Q: What does DFT-PBEsol give for the Ce-Pd-Al compound CePdAl3 (I4mm)?
A: The bulk modulus is 97 GPa.